Calculated properties

| formula | symmetry | method | volume [Å³/atom] |
|---|---|---|---|
| RuCu$_4$Au$_4$ | #139 | r²SCAN | 14.7 |